First-principles data

An ultrathin sheet of Mo₂S₆W (in-plane ε_xx = ε_yy = +1.2%) was studied in HSE06, where its CBM depth below vacuum equals 4.39 eV.

An ultrathin sheet of HfS₄Sn (uniaxial strain of +4.5% parallel to the shortest primitive vector, no Poisson relaxation) was studied in PBEsol, where its CBM depth below vacuum equals 6.26 eV.

An ultrathin sheet of Sb₂SeTe₂ was studied in PBE+D4, where its CBM depth below vacuum equals 4.11 eV.

Within r2SCAN, an ultrathin sheet of plumbous oxide (PbO) (uniaxial ΔL/L_0 = +1.5% along the in-plane direction orthogonal to a shortest lattice vector) is found to have a CBM depth below vacuum of 1.85 eV.

An ultrathin sheet of MoNbS₄ was studied in PBE, where its CBM depth below vacuum equals 5.83 eV.

Within MS2, an ultrathin sheet of CaH₂O₂ is found to have a CBM depth below vacuum of 0.94 eV.

A sheet of PbCl2 (-0.5% uniaxial strain along a shortest lattice vector) was studied in PBE, where its CBM depth below vacuum equals 4.45 eV.

Within PBEsol, an ultrathin sheet of boron nitride (BN) (in-plane ε_xx = ε_yy = -0.75%) is found to have a CBM depth below vacuum of 1.17 eV.

Within r2SCAN, an ultrathin sheet of SSe₃W₂ (remark: doubtful) is found to have a CBM depth below vacuum of 3.89 eV.

Within HSE06@PBE, a sheet of Ge2TeSe is found to have a CBM depth below vacuum of 3.30 eV.

A sheet of Sb2Se2Te was studied in PBE (remark: doubtful), where its CBM depth below vacuum equals 4.69 eV.

A sheet of Ga2SeS (+1% biaxial strain in its plane) was studied in revPBE (remark: doubtful), where its CBM depth below vacuum equals 4.03 eV.

Within HSE06@PBE, an ultrathin sheet of MoSeTe is found to have a CBM depth below vacuum of 3.50 eV.

Within r2SCAN, a sheet of CdCoBr4 (+2% biaxial strain in its plane) is found to have a CBM depth below vacuum of 5.30 eV.

An ultrathin sheet of tin(II) oxide (SnO) was studied in r2SCAN, where its CBM depth below vacuum equals 2.38 eV.

Within PBE0@PBE, an ultrathin sheet of GeSe₄Sn is found to have a CBM depth below vacuum of 5.16 eV.

Within HSE06@PBE, a sheet of Mo3S5Te (+0.5% biaxial strain in its plane) (remark: doubtful) is found to have a CBM depth below vacuum of 3.25 eV.

An ultrathin sheet of cadmium difluoride (CdF₂) was studied in PBEsol, where its CBM depth below vacuum equals 4.87 eV.

Within MS2, an ultrathin sheet of Pb₂SSe (remark: doubtful) is found to have a CBM depth below vacuum of 2.98 eV.

Within HSE06, an ultrathin sheet of S₂Se₂SnZr (remark: doubtful: the step to a band edge, which was taken from another method's bands, may not hold here) is found to have a CBM depth below vacuum of 6.09 eV.

Within r2SCAN, an ultrathin sheet of BaBi₂Te₄ (keeping the PbBi₂Te₄ lattice) is found to have a CBM depth below vacuum of 4.30 eV.

An ultrathin sheet of indium monoiodide (InI) (uniaxial ΔL/L_0 = -0.5% along the in-plane direction orthogonal to a shortest lattice vector) was studied in LDA, where its CBM depth below vacuum equals 3.02 eV.

Within LDA, an ultrathin sheet of SSb₂Te₂ (in-plane ε_xx = ε_yy = +1.5%) (remark: doubtful) is found to have a CBM depth below vacuum of 4.38 eV.

An ultrathin sheet of Hf₂S₃Se₃Ti (in-plane ε_xx = ε_yy = +3%) was studied in HSE06 (remark: doubtful), where its CBM depth below vacuum equals 4.96 eV.